Computed values

Within ωB97M-V//ωB97X-D3(BJ), the gas-phase dissociative electron attachment e⁻ + CoCp(CO)(thf) → Co(CO)(thf) + Cp⁻ (thf: tetrahydrofuran) (remark: not checked against measurements; a ground state's spin is unsure) is found to have a 0 K thermochemical threshold energy of 1.27 eV.

Within HSE06, a vanadium-on-silicon substitution in β-silicon nitride (P6₃/m, No. 176) (charge 0, spin 1/2, about Cs symmetry, nucleus: Si with 4 N at 1.72 to 1.73 Å, 3.08 Å from the atom with the most spin) (remark: the isotropic part lacks core polarization) is found to have a ²⁹Si Fermi contact term of -15.1 MHz and an A_dip(²⁹Si) (A∥ = A_iso + 2A_dip) of -1.39 MHz.

Within r²SCAN, platinum silicide (Pnma, No. 62) (MnP-type structure, axes b < a < c, in shear on (101) along [010], other stresses relaxed) (remark: in r2SCAN the structure is unstable, or nearly so, even before it's strained) is found to have a relative volume change at 15.4% shear strain of 2.2 %, a relative volume change at 17.5% shear strain of 3.0 % and a relative volume change at 21% shear strain of 4.5 %.

A vanadium-on-hafnium substitution in t-hafnium oxide was studied in HSE06 (remark: a charge may not be stable; this method missed its lab check on levels), where its zero-phonon line for electron capture in charge state 0 equals 3.51 eV, its d_FC (electron capture, initial charge state 0) equals 1.54 eV, its mean phonon energy E_ph for capture of an electron by the 0 charge state equals 72 meV, its lower bound to the Huang-Rhys S factor for electron capture at a centre in charge state 0 equals 21.4, its classical CC-diagram barrier to nonradiative electron trapping by a defect of charge 0 equals 0.62 eV and its free-to-bound emission peak (radiative electron capture, initial q = 0) equals 1.96 eV.

The reaction O-Ni(iPr-amd)* + H2S → O-Ni(SH)* + HiPr-amd (co-reactant's ligand exchange; following O-H* + Ni(iPr-amd)2 → O-Ni(iPr-amd)* + HiPr-amd; the grafted Ni is bonded to one O and one OH of the surface; iPr-amd = N,N'-diisopropylacetamidinato) on α-cristobalite SiO₂(101) surface with a single-silanol density of 4.9 nm⁻² (1.63 nm² cell) was studied in rev-vdW-DF2//r2SCAN+rVV10 (remark: not checked against measurements; the reference surface isn't in its lowest form; the reference surface relaxed to a lower form), where its adsorption energy of the reactant before it reacts (negative values mean binding) equals -0.72 eV, its energy of the separated products relative to the separated reactants equals 0.67 eV, its E_rxn with the gaseous product still adsorbed, relative to the separated reactants equals -0.76 eV and its desorption energy E_des (gaseous product) equals 1.43 eV.

the reaction Ni(dmap)2* → Ni(CH3N(CH3)CH2C(CH3)O)(dmap)* + H* on Ni/Si-terminated NiSi(111) precovered with 3.9 I per nm² (1.54 nm² cell, dmap: 1-dimethylamino-2-propoxide) was studied in harmonic transition-state theory on optB88-vdW//rev-vdW-DF2 (remark: the same calculation in rev-vdW-DF2 missed its lab check on clean surfaces' barriers; the saddle has no imaginary mode on a rigid slab; may be too fast, as any rise to the separated fragments isn't counted), where its 200 °C forward rate constant, log10(k/s⁻¹) equals -8.6, its 300 °C forward rate constant, log10(k/s⁻¹) equals -4.7 and its 400 °C forward rate constant, log10(k/s⁻¹) equals -1.9.

An O atom (bonded to 2 Ga and 1 Zn at 1.83 to 1.91 Å) in gallium zinc oxide (amorphous, 2 Ga per 1 Zn) (defect-free, quenched sample 3) was studied in LAK on r2SCAN geometries (remark: such values missed their lab check; a learned potential made the glass), where its ¹⁷O QCC (C_Q) equals 6.38 MHz.

A vanadium-on-silicon substitution complexed with a magnesium-on-silicon substitution in 4H-silicon carbide (4H polytype, charge -2, spin 1/2, on the quasi-cubic site of Si and the quasi-cubic site of Si, about C1 symmetry, nucleus: Mg with 4 C at 2.08 to 2.11 Å, part of the defect, 3.04 Å from the atom with the most spin) was studied in r2SCAN on HSE06 geometries (remark: the isotropic part lacks core polarization), where its isotropic hyperfine constant a(²⁵Mg) equals 0.94 MHz and its b(²⁵Mg) = (A∥ − a)/2 equals 0.30 MHz.